DFT results

- LiZrRhPb in No. 216, neutral Zr vacancy, 32-atom supercell: HSE06 hybrid DFT calculated largest energy gap near the Fermi level 0.959 eV, calculated electronic gap between occupied and empty levels 0.000 eV